ScIn2GaO6 [R3, #146], -1.5% (10-10) biaxial strain / DFT-PBEsol / energy relative to the unstrained cell: 4.654 meV/atom / mean in-plane stress, positive in tension: -3.965 GPa
high-temperature hexagonal CsCuCl3 [P63/mmc], on the lattice of CsCuBr3 / DFT-PBEsol / mean distance to the nearest neighbour: 2.684 Å / mean distance from the Cl site to its 2 nearest neighbours: 2.439 Å
W2TiRuO8 [P2/m, #10], +3% (001) biaxial strain / DFT-PBE / lattice constant a: 4.973 Å / lattice constant b: 2.952 Å / lattice constant c: 9.268 Å / density: 7.870 g/cm³ / mean distance to the nearest neighbour: 1.967 Å / shortest distance from Ru to its first shell of neighbours: 2.047 Å
WNbCSi [R3m], +1.2% biaxial strain in the (0001) plane / DFT (r2SCAN) / calculated band gap: 0.00 eV
MgSnN2 [R3m, #160], under uniaxial strain of +3% in the [0001] direction / DFT (r2SCAN) / energy relative to the unstrained cell: 8.478 meV/atom / uniaxial stress, positive in tension: 6.430 GPa
HfGeSiO6 [P2, #3] / DFT-PBE / calculated band gap: 4.36 eV
In2PSb [R-3m] / BLYP (remark: doubtful) / mean Fermi velocity: 8.758 10⁵ m/s
Cd3B2Pb3C2 [P-6m2, #187], pressurized to 8 GPa / DFT-PBE / change in volume: -9.318 %